Calculated properties

Compound  Symmetry  Functional  Result
AuF (gold fluoride)  Pnma, orthorhombic  r2SCAN+rVV10  states at the Fermi level per eV per atom of its element (Au 5d) 0.063; states at the Fermi level per eV per atom of its element (F 2p) 0.020
La2Rh3IrSb4 (lanthanum rhodium iridium antimonide)  P-4m2, tetragonal  r²SCAN  states at the Fermi level per eV per atom of its element (La 5d) 0.72; states at the Fermi level per eV per atom of its element (La 4f) 0.11; states at the Fermi level per eV per atom of its element (Rh 4d) 0.49; states at the Fermi level per eV per atom of its element (Ir 5d) 0.69; states at the Fermi level per eV per atom of its element (Sb 5s) 0.063; states at the Fermi level per eV per atom of its element (Sb 5p) 0.31
PtIn3Ga3Ge2 (platinum indium gallium germanide)  P-62m, hexagonal  r²SCAN  states at the Fermi level per eV per atom of its element (Ge 4p) 0.35
HfNi2Cu intermetallic  I4/mmm, tetragonal  r²SCAN  states at the Fermi level per eV per atom of its element (Hf 5d) 0.58; states at the Fermi level per eV per atom of its element (Ni 3d) 0.22; states at the Fermi level per eV per atom of its element (Cu 3d) 0.094
NiRu2Pt  Pmm2  r²SCAN  states at the Fermi level per eV per atom of its element (Ni 3d) 1.02; states at the Fermi level per eV per atom of its element (Ru 4d) 0.86; states at the Fermi level per eV per atom of its element (Pt 5d) 0.59
La6Zn2N (lanthanum zinc nitride)  P21/c, monoclinic  r²SCAN  states at the Fermi level per eV per atom of its element (La 5d) 0.85; states at the Fermi level per eV per atom of its element (La 4f) 0.085; states at the Fermi level per eV per atom of its element (Zn 3d) 0.012; states at the Fermi level per eV per atom of its element (N 2p) 0.085
LaPd5 intermetallic  Cmmm, orthorhombic  r²SCAN  states at the Fermi level per eV per atom of its element (La 5d) 0.21; states at the Fermi level per eV per atom of its element (La 4f) 0.016; states at the Fermi level per eV per atom of its element (Pd 4d) 0.29
Sc2PdB6 (scandium palladium boride)  Pbam, orthorhombic  r²SCAN  states at the Fermi level per eV per atom of its element (Sc 3d) 0.51; states at the Fermi level per eV per atom of its element (Pd 4d) 0.51; states at the Fermi level per eV per atom of its element (B 2p) 0.17
Sc5Ga2Sb2 (scandium gallium antimonide)  Cmce, orthorhombic  r²SCAN  states at the Fermi level per eV per atom of its element (Sc 3d) 0.63; states at the Fermi level per eV per atom of its element (Ga 4s) 0.006; states at the Fermi level per eV per atom of its element (Ga 4p) 0.076; states at the Fermi level per eV per atom of its element (Sb 5s) 0.003; states at the Fermi level per eV per atom of its element (Sb 5p) 0.023
Hf3Al7 intermetallic  C2/m, monoclinic  r²SCAN  states at the Fermi level per eV per atom of its element (Hf 5d) 0.69; states at the Fermi level per eV per atom of its element (Al 3p) 0.16
Cr4SnSe8  F-43m  r²SCAN  states at the Fermi level per eV per atom of its element (Cr 3d) 0.16; states at the Fermi level per eV per atom of its element (Sn 5s) 0.008; states at the Fermi level per eV per atom of its element (Sn 5p) 0.004; states at the Fermi level per eV per atom of its element (Se 4p) 0.14
TbMgSn intermetallic  I4/mmm, tetragonal  r²SCAN  states at the Fermi level per eV per atom of its element (Tb 5d) 0.63; states at the Fermi level per eV per atom of its element (Sn 5s) 0.011; states at the Fermi level per eV per atom of its element (Sn 5p) 0.23